EAM (force field) predicts that CoNiCu (P3m1) (-1.5% biaxial strain in the (10-10) plane) has a strain energy per atom of 4.764 meV per atom and a mean biaxial stress (tension positive) of -4.613 GPa.
SevenNet-l3i5 (machine-learned potential) gives MgVPCl (P4/mmm, #123) (-2.25% isotropic strain within the (001) plane) (remark: doubtful: it relaxed to a cell whose proportions differ from the given one's by over 8%) a strain energy per atom of 7.051 meV per atom and a mean biaxial stress (tension positive) of -2.635 GPa.
PBEsol predicts that silver(I) sulfide (Ag2S) (Cmcm, #63) (uniaxial ε_[100] = +3%, ε⊥ = 0) has a strain energy per atom of 6.587 meV per atom and a uniaxial tensile stress (negative in compression) of 3.568 GPa.
Stillinger-Weber (force field) gives a sheet of WS2 (-0.8% biaxial strain in its plane) a strain energy per atom of 1.798 meV per atom and an average in-plane stress (tensile positive) of -1.297 N/m.
PBE predicts that TiGeSi2N4O2 (P1, #1) (-1% uniaxial deformation along [010]) has a strain energy per atom of 0.650 meV per atom and a uniaxial tensile stress (negative in compression) of -1.459 GPa.
MACE-MPA-0 (machine-learned potential) predicts that TiSiC2 (P3m1, #156) (-3% uniaxial deformation along [0001]) has a strain energy per atom of 7.855 meV per atom and a uniaxial tensile stress (negative in compression) of -6.840 GPa.
LDA gives As4S4TeSe (Imm2) (+3% uniaxial strain along [100], other dimensions held) (remark: doubtful: it relaxed to a cell whose proportions differ from the given one's by over 8%) a strain energy per atom of 6.371 meV per atom and a uniaxial tensile stress (negative in compression) of 2.739 GPa.
PBEsol predicts that ordered CuIn0.5Ga0.5Te2 (I-4, #82) (+1.5% uniaxial deformation along [001]) has a strain energy per atom of 0.773 meV per atom and a uniaxial tensile stress (negative in compression) of 0.631 GPa.
PBEsol predicts that Sr3HfTiO7 (I4mm, #107) (-2.4% uniaxial deformation along [100]) has a strain energy per atom of 7.453 meV per atom and a uniaxial tensile stress (negative in compression) of -6.949 GPa.
PBEsol gives HfPtSi (Pnma, #62) (+1% isotropic strain within the (001) plane) a strain energy per atom of 3.562 meV per atom and a mean biaxial stress (tension positive) of 3.558 GPa.
GFN1-xTB (tight binding) predicts that SnSi3C4 (P3m1) (+1% biaxial strain in the (0001) plane) has a strain energy per atom of 3.530 meV per atom and a mean biaxial stress (tension positive) of 4.725 GPa.
PBEsol gives W2MoO9 (Cmmm, #65) (-1.6% isotropic strain within the (001) plane) a strain energy per atom of 12.03 meV per atom and a mean biaxial stress (tension positive) of -7.817 GPa.
PET-OMAD-S (machine-learned potential) predicts that hexagonal Mg2Ni (P6_222, #180) ((10-10) plane strained biaxially by +2.4%, remaining dimensions unchanged) has a strain energy per atom of 8.786 meV per atom and a mean biaxial stress (tension positive) of 3.342 GPa.
MACE-MPA-0 (machine-learned potential) gives TiRuIrAl (P4mm, #99) (+2.4% isotropic strain within the (110) plane) a strain energy per atom of 20.47 meV per atom and a mean biaxial stress (tension positive) of 9.025 GPa.
PET-OMAD-S (machine-learned potential) predicts that AuCu2AsSe3S (Cm) (+1.5% uniaxial strain along [001]) has a strain energy per atom of 0.417 meV per atom and a uniaxial tensile stress (negative in compression) of 0.404 GPa.
PET-MAD-S 1.6 (machine-learned potential) predicts that ordered SrCuSi0.5Ge0.5 (Pmm2, #25) (-2% isotropic strain within the (001) plane) has a strain energy per atom of 5.447 meV per atom and a mean biaxial stress (tension positive) of -1.909 GPa.
LDA gives ordered W0.5Mo0.5STe (P-6m2, #187) (shear strain of +0.75% between the [11-20] and [0001] directions) a strain energy per atom of 0.097 meV per atom and a shearing stress of 0.199 GPa.
PBE+D3(BJ) predicts that SnSb2O6 (R3, #146) (+0.5% uniaxial deformation along [11-20]) has a strain energy per atom of 0.032 meV per atom and a uniaxial tensile stress (negative in compression) of 0.087 GPa.
PBE predicts that HfSi3O8 (C2/m, #12) (shear strain of +2.25% between the [010] and [100] directions) has a strain energy per atom of 2.493 meV per atom and a shearing stress of 3.901 GPa.
PBEsol gives ordered In0.25Al0.75As (Amm2, #38) (-0.5% isotropic strain within the (010) plane) a strain energy per atom of 0.523 meV per atom and a mean biaxial stress (tension positive) of -0.680 GPa.
PBEsol gives an isolated sheet of bismuth(III) telluride (Bi2Te3) (under an in-plane biaxial strain of -1%) a strain energy per atom of 1.464 meV per atom and an average in-plane stress (tensile positive) of -0.723 N/m.
PET-OMAD-S (machine-learned potential) predicts that ordered Ga0.5Al1.5O3 (R3, #146) (-2% uniaxial deformation along [11-20]) has a strain energy per atom of 4.018 meV per atom and a uniaxial tensile stress (negative in compression) of -7.246 GPa.
MACE-MPA-0 (machine-learned potential) gives Ti3IrSi4 (Pm, #6) (+0.5% isotropic strain within the (001) plane) a strain energy per atom of 0.427 meV per atom and a mean biaxial stress (tension positive) of 0.949 GPa.
PBE predicts that InCu3O2 (P2, #3) (+2.4% uniaxial deformation along [100]) has a strain energy per atom of 0.394 meV per atom and a uniaxial tensile stress (negative in compression) of 0.387 GPa.